Computed values

crystal  system  functional  mean length of the Sb atom's bonds to the host (in the sixth atomic layer) [Å]
clean AlN(0001)-2×2 with Al adatoms  neutral Sb atom on N's site, 1.00 nm² cell  r2SCAN+rVV10  2.48